DFT results

Ca4AlSn3 (I4/mcm)
functional: DFT-r2SCAN
reflectance at 450 nm: 55 %
reflectance at 550 nm: 50 %
reflectance at 633 nm: 47 %
reflectance at 650 nm: 46 %

Sr3Pd2Ag4 (C2/m)
functional: DFT-r2SCAN
reflectance at 450 nm: 48 %
reflectance at 550 nm: 55 %
reflectance at 633 nm: 56 %
reflectance at 650 nm: 56 %

HfIrPt2 (P4/mmm)
functional: DFT-r2SCAN
reflectance at 450 nm: 55 %
reflectance at 550 nm: 47 %
reflectance at 633 nm: 51 %
reflectance at 650 nm: 52 %

CuPtPSe2 (Cmc21)
functional: DFT-r2SCAN
reflectance at 450 nm: 42 %
reflectance at 550 nm: 48 %
reflectance at 633 nm: 47 %
reflectance at 650 nm: 47 %

Sc2HfS4 (Cmmm)
functional: DFT-r2SCAN
reflectance at 450 nm: 19 %
reflectance at 550 nm: 7 %
reflectance at 633 nm: 18 %
reflectance at 650 nm: 24 %

LaMgIr2Ge2 (P-3m1)
functional: DFT-r2SCAN
reflectance at 450 nm: 46 %
reflectance at 550 nm: 48 %
reflectance at 633 nm: 53 %
reflectance at 650 nm: 53 %

Zr3AlN (Cmcm)
functional: DFT-r2SCAN
reflectance at 450 nm: 45 %
reflectance at 550 nm: 48 %
reflectance at 633 nm: 50 %
reflectance at 650 nm: 50 %

La4Y3ScTe8 (R-3m)
functional: r²SCAN+rVV10
reflectance at 450 nm: 13 %
reflectance at 550 nm: 18 %
reflectance at 633 nm: 33 %
reflectance at 650 nm: 35 %

MgPd5Pt2 (Pbam)
functional: DFT-r2SCAN
reflectance at 450 nm: 65 %
reflectance at 550 nm: 68 %
reflectance at 633 nm: 71 %
reflectance at 650 nm: 71 %

Nb5AlSn2 (I4/mcm)
functional: DFT-r2SCAN
reflectance at 450 nm: 50 %
reflectance at 550 nm: 53 %
reflectance at 633 nm: 54 %
reflectance at 650 nm: 55 %

Ni3Al2B2 (Cmmm)
functional: DFT-r2SCAN
reflectance at 450 nm: 44 %
reflectance at 550 nm: 43 %
reflectance at 633 nm: 40 %
reflectance at 650 nm: 41 %

YbPd3B (Pm-3m)
functional: DFT-r2SCAN
reflectance at 450 nm: 49 %
reflectance at 550 nm: 54 %
reflectance at 633 nm: 47 %
reflectance at 650 nm: 45 %